DFT results

BRe2 [Fddd, orthorhombic]
functional: r²SCAN
E_f: -0.21 eV per atom

NTi9 [C2/m, monoclinic]
functional: GGA-PBE
E_f: -0.37 eV per atom

copper(I) tetrathiophosphate [P-43m, cubic]
functional: r2SCANh
E_f: -0.37 eV per atom

F5Fe2 [P-1, triclinic]
functional: r2SCAN+U
E_f: -2.56 eV per atom

CsAuSe3 [C2/c]
functional: r2SCAN+rVV10
E_f: -0.56 eV per atom

As2Na2OV2 [I4/mmm, tetragonal]
functional: r²SCAN
E_f: -1.15 eV per atom

LiGdPb6 [Fm-3m]
functional: r²SCAN
E_f: -0.26 eV per atom

CrO3Ti [C2, monoclinic]
functional: r2SCAN+U
E_f: -2.74 eV per atom

Li2O5SiZr [P4/nmm, tetragonal]
functional: r²SCAN
E_f: -3.01 eV per atom

CN3V4 [Pm-3m, cubic], no spin
functional: r²SCAN
E_f: -1.00 eV per atom

CaIrSn2 [Cmcm]
functional: GGA-PBE
E_f: -0.56 eV per atom

N2SeThZr [P3m1, trigonal]
functional: r²SCAN
E_f: -1.95 eV per atom